DFT results

compound; system; functional; remark; result
Pmn21-HfO2 (polar orthorhombic) as a freestanding (100) slab 12 cation layers thick; pristine surface, indexed using lattice parameters 3.4, 5.1 and 3.8 Å; r2SCAN+rVV10; not checked against measurements; "average net cation charge from Bader analysis in cation layer 1 from the surface, mean of both surfaces 2.57 e; average net cation charge from Bader analysis in cation layer 2 from the surface, mean of both surfaces 2.66 e; average net cation charge from Bader analysis in cation layer 3 from the surface, mean of both surfaces 2.65 e; average net cation charge from Bader analysis in cation layer 4 from the surface, mean of both surfaces 2.66 e; average net cation charge from Bader analysis in cation layer 5 from the surface, mean of both surfaces 2.66 e; average net cation charge from Bader analysis in cation layer 6 from the surface, mean of both surfaces 2.66 e"
a free-standing (112) film of 3 cation layers cut from tetragonal (P42/nmc) ZrO2; indexed on a 3.6 × 3.6 × 5.2 Å cell, bare, held to its symmetry; r2SCAN+rVV10; "not checked against measurements; keeps its phase only while its symmetry is held"; "average net cation charge from Bader analysis in cation layer 1 from the surface, mean of both surfaces 2.59 e; average net cation charge from Bader analysis in cation layer 2 from the surface, mean of both surfaces 2.62 e"
substrate-free Hf0.5Zr0.5O2 film 6 cation layers thick, cut parallel to the (001) plane of the tetragonal P42/nmc crystal; indexed on a 3.6 × 3.6 × 5.2 Å cell, Hf and Zr in alternate planes, with 1 × (3 O replaced by 2 N) on each face per 26 Å² cell; r2SCAN+rVV10; "not checked against measurements; the film left that phase as it relaxed, and what it became depends on the search"; "average net cation charge from Bader analysis in cation layer 1 from the surface, mean of both surfaces 2.46 e; average net cation charge from Bader analysis in cation layer 2 from the surface, mean of both surfaces 2.57 e; average net cation charge from Bader analysis in cation layer 3 from the surface, mean of both surfaces 2.67 e"